Calculated properties

Formula, Symmetry, System, Functional, Result, experimental value
CuPt-ordered GaP0.5As0.5, "R3m, No. 160", under uniaxial strain of +2.4% in the [0001] direction, HSE06, theoretical band-gap energy 1.42 eV, "unstrained GaP0.5As0.5 (alloy, F-43m): band gap 2.05 eV"
CoPO4, "P3_121, No. 152", -, LDA, magnetic moment per atom 0.67 μB per atom, -